AlCu3 [#59], with lattice parameters ordered a < b / RPBE (remark: not checked against measurements) / unbound Schottky defect formation energy per f.u. 3.92 eV / antisite pair formation energy (non-interacting defects) 0.64 eV / copper vacancy-interstitial pair formation energy, defects far apart 3.72 eV / aluminum vacancy-interstitial pair formation energy, defects far apart 4.57 eV
monoclinic (P21/c) ZrO2 with Al on 6.25% of the cation sites and Ta on 6.25% of the cation sites, stress-free, one quasi-random Zr28Al2Ta2O64 cell / PBEsol (remark: not checked against measurements) / shortest axis of the pseudocubic unit cell 5.098 angstrom / intermediate pseudocubic lattice constant 5.154 angstrom / longest edge of the pseudocubic cell 5.295 angstrom
Si(100)-(2×1) with one Si–NH2 and one Si–H per dimer and all Si–NH2 sites along the same edge of the row, reaction NH2* + aniline → NHPh* + NH3, cell footprint 1.18 nm² / r²SCAN+rVV10 / dTS(H–N) of the bond formed in the reaction 1.24 angstrom / dTS(Si–N) of the bond formed in the reaction 2.14 angstrom / N–H separation at the saddle point for the bond that breaks 1.33 angstrom / lower limit on the imaginary-mode wavenumber at the TS 1267 cm^-1
orthorhombic Pca2_1 Hf0.5Zr0.5O2 with Ga and Sc on 6.25% and 6.25% of the cation sites and compensating V_O on 3.12% of the O sites, fully relaxed at zero stress, one Hf14Zr14Ga2Sc2O62 special quasirandom structure, uniform switching path that exchanges the polar and spacer layers / r²SCAN (remark: not checked against measurements; a more distorted form of the stress-free polar phase is lower) / ΔEsw (switching barrier) 54.5 meV per formula unit / end-point energy difference of the switching path (final minus initial) at fixed dopant arrangement 39.8 meV per formula unit / Psp (half the switching charge along c) 40.4 μC/cm2
single Cu atom on unsupported 1H-phase MoSe2 monolayer with a Mo vacancy and three of the Se atoms bonded to it also missing, cut from the upper face, adsorbed from above, 77-atom sheet supercell / r²SCAN+rVV10 / E_HOMO − E_vac (atom side) -5.34 eV / absolute LUMO level on the vacuum scale, atom side -4.98 eV
2,2,6,6-tetramethyl-3,5-heptanedione (enol) adsorbed on Ru(0001), with a full layer of H in fcc hollows, non-dissociative adsorption, θ = 0.63 nm⁻² / r²SCAN+rVV10 / closest-contact distance between adsorbate H and surface Ru atoms not bonded to each other 3.04 angstrom
dissociation of adsorbed SiI3OH into adsorbed SiI3 and OH on the Si-terminated (112) surface of tetragonal MoSi2 / harmonic transition-state theory on RPBE//rev-vdW-DF2 (remark: only an estimate, as no saddle converged; further bonds break past the saddle; the reactant is unbound in this method, so this means little) / log10(kf/s⁻¹) at 200 °C 11.5 / log10(kf/s⁻¹) at 300 °C 11.8 / log10(kf/s⁻¹) at 400 °C 12.0
reaction Ti(N(CH3)2)2(C2H5)Cl* → Ti(N(CH3)2)2(C2H4)Cl* + H* on Al-terminated γ-TiAl(110) / harmonic transition-state theory on optB88-vdW//rev-vdW-DF2 (remark: the same calculation in rev-vdW-DF2 missed its lab check on barriers; further bonds break past the saddle) / log10(kf/s⁻¹) at 200 °C 7.6 / log10(kf/s⁻¹) at 300 °C 8.5 / log10(kf/s⁻¹) at 400 °C 9.1 / 300 °C reverse rate constant per site at unit coverages, log10(k/s⁻¹) 8.6
amorphous indium-gallium oxide (1:5 In:Ga), O atom (bonded to 1 In and 2 Ga; 2.30 Å from the defect) at an O vacancy holding two H (charge +2; as one H on metal and a hydroxyl; the missing O was bonded to 3 Ga; nearest metals Ga at 2.0 Å, Ga at 2.2 Å, Ga at 2.6 Å, Ga at 3.2 Å and Ga at 3.4 Å) / r²SCAN (remark: such values missed their lab check; a learned potential made the glass) / ¹⁷O C_Q 6.14 MHz / asymmetry parameter η of the electric field gradient tensor 0.59
the gas-phase reaction Mg(acac)2(OMe2) → Mg(acac)2 + Me2O, acac: acetylacetonato / PBE0-D3(BJ) (remark: not checked against measurements) / bond dissociation enthalpy at 298 K 40.3 kJ mol⁻¹ / molar reaction entropy Δ_rS_m at 298 K and 1 bar 144 J/(mol K)
Zr-O bond-breaking reaction in wet etching of Zr silicate by aqueous H3PO4 (cluster model Zr(OH)3-OSi(OH)3), 3 additional explicit waters, etchant concentration 1 mol L⁻¹, via initial coordination of the entering ligand to the metal, not the lowest route located / ωB97M-V/SMD//B3LYP-D4 (remark: this method missed its lab check; the metal has fewer neighbors than in many solids, so may react far more easily than its film; the metal may hold too few waters; ωB97M-V's barriers on metals are below measured ones; forms with a further bridge, which can be much lower, were left out) / overall free-energy barrier ΔG‡ (25 °C, largest climb from the reactants or any earlier minimum) 51.0 kJ mol⁻¹
polar orthorhombic (Pca21) ZrO2 with Ba on 3.12% of the cation sites and compensating vacancies on 1.56% of the O sites, (001) film at -3% biaxial strain, one quasi-random Zr31BaO63 cell, uniform polarization reversal with oxygen crossing the cation planes, through Pbcm / r²SCAN+rVV10 / V‡ per cation site 32.87 Å^3 / theoretical electronic band gap (at the transition state) 3.9 eV